First-principles data

## Cr(CO)6 adsorbed on α-quartz SiO2(0001) with 9.7 geminal silanols per nm², coverage 0.70 per nm², intact
ωB97M-V//r2SCAN+rVV10 results
remark: the same calculation in r2SCAN+rVV10 missed its lab check
binding energy to the surface (negative if bound): -0.58 eV

## H2O2/a-InGaZnO4 with 6.9 surface OH groups per nm², undissociated, 0.86 molecules/nm²
ωB97M-V//r2SCAN+rVV10 results
remark: not checked against measurements; one small patch, and a learned potential made the glass; the surface is metastable, as it has a lower form
binding energy to the surface (negative if bound): -1.18 eV

## Ni(Me-amd)2 adsorbed on Ni/Si-terminated NiSi(111), Me-amd: N,N'-dimethylacetamidinate
RPBE//rev-vdW-DF2 results
remark: the same calculation in rev-vdW-DF2 missed its lab check
ΔE_ads (negative for stable adsorption): -2.36 eV
E_f (vs. Ni(s), CH4(g), NH3(g), H2(g)): 9.74 eV

## C2H2 adsorbed on bare C54-TiSi2(001), coverage 0.64 per nm², intact
RPBE results
remark: not checked against measurements; the thin slab distorts; the surface is metastable, as it has a lower form
binding energy to the surface (negative if bound): -2.47 eV

## C2H4 adsorbed on Si(111), with one H on each top Si atom, coverage 0.87 per nm², intact
HSE06-D3//r2SCAN+rVV10 results
remark: not checked against measurements; at best metastable, as a reacted form is lower in r2SCAN+rVV10
binding energy to the surface (negative if bound): -0.19 eV

## CH3CH2I adsorbed on Ir(111) precovered with 1.9 hfac per nm², 1.61 nm² cell, hfac: hexafluoroacetylacetonate
rev-vdW-DF2 results
remark: this method missed its lab check on clean surfaces
ΔE_ads (negative for stable adsorption): -1.24 eV

## HI adsorbed on hydroxylated monoclinic HfO2(-111), with 2.3 terminal OH and 2.3 bridging OH per nm², coverage 0.76 per nm², intact
RPBE-D3//r2SCAN+rVV10 results
remark: not checked against measurements; at best metastable, as a reacted form is lower in r2SCAN+rVV10
binding energy to the surface (negative if bound): -0.43 eV

## HfCp(NMe2)3 adsorbed on bare NiAl(110), undissociated, 1.08 molecules/nm²
rev-vdW-DF2 results
remark: the same calculation in r2SCAN+rVV10 missed its lab check
binding energy to the surface (negative if bound): -1.08 eV

## CH3CHCH2 adsorbed on Si-terminated CoSi2(111)
r2SCAN+rVV10//rev-vdW-DF2 results
remark: the same calculation in rev-vdW-DF2 missed its lab check
ΔE_ads (negative for stable adsorption): -0.95 eV
energy of formation from CH4(g) and H2(g): 2.21 eV

## TiCl4 adsorbed on the clean Mo(110) surface, undissociated, 0.89 molecules/nm²
r2SCAN+rVV10 results
remark: this method missed its lab check; partly dissociated, with a bond stretched by over 18%; at best metastable, as a reacted form is lower in r2SCAN+rVV10
binding energy to the surface (negative if bound): -3.96 eV

## AlCl3 adsorbed on Ge(110)-(1×1)-H with monolayer H termination of the top Ge atoms, undissociated, 0.74 molecules/nm²
RPBE-D3//r2SCAN+rVV10 results
remark: not checked against measurements; counts from the monomer, though the vapour can be largely dimers
binding energy to the surface (negative if bound): -0.76 eV

## H2Se/hydroxylated anatase TiO2(001), terminal OH density 4.7 nm⁻², undissociated, 0.78 molecules/nm²
HSE06-D3//r2SCAN+rVV10 results
remark: not checked against measurements; the real surface's reconstruction is left out
binding energy to the surface (negative if bound): -0.48 eV